| formula | space group | theory | result |
|---|---|---|---|
| Cu4TeSe5 | I4/m | r²SCAN | elastic stiffness c33 141.8 GPa; elastic stiffness c44 28.53 GPa; Poisson's ratio (Hill) 0.316; polycrystalline P-wave velocity 4.385 km/s; polycrystalline transverse sound velocity 2.276 km/s; θ_D from elastic constants 286.2 K |
| TiHfSe2Te2 | P-3m1 | rVV10 | elastic stiffness c33 48.42 GPa; elastic stiffness c44 14.72 GPa; Poisson's ratio (Hill) 0.242 |
| AlZn2SrSi | I4mm | PBEsol | elastic stiffness c33 135.3 GPa; elastic stiffness c44 58.05 GPa; Drude plasma energy ħω_p averaged over directions 4.525 eV; unscreened plasma energy in the basal plane 5.096 eV; c-axis Drude plasma frequency 3.079 eV; direction-averaged ρλ 20.82 10⁻¹⁶ Ω m² |
| ZnRuZr2 | P4/mmm | HSE06 | elastic stiffness c33 194.5 GPa; elastic stiffness c44 67.58 GPa; Poisson's ratio (Hill) 0.290; polycrystalline P-wave velocity 5.470 km/s; polycrystalline transverse sound velocity 2.977 km/s; θ_D from elastic constants 378.5 K |
| TaTiCSe2 | P3m1 | HSE06+D3(BJ) | elastic stiffness c33 124.7 GPa; elastic stiffness c44 31.05 GPa; Poisson's ratio (Hill) 0.225 |
| Ga2PdCuTi2 | P-6m2 | PBEsol | elastic stiffness c33 208.3 GPa; elastic stiffness c44 53.16 GPa; Drude plasma energy ħω_p averaged over directions 4.523 eV; unscreened plasma energy in the basal plane 2.722 eV; c-axis Drude plasma frequency 6.824 eV; direction-averaged ρλ 9.387 10⁻¹⁶ Ω m² |
| Ti2Zr3Al | P4/mmm | HSE06 | elastic stiffness c33 133.7 GPa; elastic stiffness c44 76.45 GPa; Poisson's ratio (Hill) 0.331; polycrystalline P-wave velocity 5.349 km/s; polycrystalline transverse sound velocity 2.690 km/s; θ_D from elastic constants 330.6 K |
| SrMoAsO6 | P312 | PBEsol | elastic stiffness c33 106.6 GPa; elastic stiffness c44 35.09 GPa; Poisson's ratio (Hill) 0.313; polycrystalline P-wave velocity 5.692 km/s; polycrystalline transverse sound velocity 2.969 km/s; θ_D from elastic constants 417.0 K |